Simulation summary

rutile hafnium(IV) oxide(100) surface, 12.0 Å film | PBE (remark: doubtful: it includes the strain energy of another functional's geometry) | surface energy γ 1.27 J m⁻²
CrB-type calcium monosilicide(001) surface [Cmcm], 7.8 Å film | PBE | surface energy γ 0.82 J m⁻²
SiWN2 [P3m1], (11-20) surface, 5.8 Å film | MACE-MPA-0 (machine-learned potential) | surface energy γ 1.83 J m⁻²
NiCo2Ti3Si3(110) surface [Amm2], 6.9 Å film | PBEsol | surface energy γ 2.86 J m⁻²
B1 lead monotelluride(001) surface, 9.7 Å film | PBEsol | surface energy γ 0.27 J m⁻²
InN (indium mononitride), (11-20) surface plane, 7.1 Å film | PBEsol | surface energy γ 1.44 J m⁻²
ZrSiC2(11-20) surface [P3m1], 5.0 Å film | PBEsol | surface energy γ 1.77 J m⁻²
AuCu3-type ScIn3 [Pm-3m], (111) surface, 5.1 Å film | PBEsol | surface energy γ 0.84 J m⁻²
AlB2-type scandium diboride(11-20) surface [P6/mmm], 9.4 Å film | AM05 (remark: doubtful: it includes the strain energy of another functional's geometry) | surface energy γ 3.41 J m⁻²
zuktamrurite (iron diphosphide), (010) surface plane, 14.1 Å film | PBE (remark: doubtful) | surface energy γ 1.70 J m⁻²
rock-salt aluminium nitride(001) surface, 10.1 Å film | PBEsol | surface energy γ 1.58 J m⁻²
ZrO2 (zirconium(IV) oxide) [P4_2/nmc], (100) surface plane, 5.3 Å film | rigid-ion Morse (force field) (remark: doubtful: this method may have relaxed the cell to another structure than the given one) | surface energy γ 2.53 J m⁻² [expt.: ZrO2 (tetragonal, P42/nmc): mean surface energy 0.9 J/m² (powder, nanostructure, surface enthalpy, nanocrystalline, area from XRD crystallite size, oxide melt solution calorimetry)]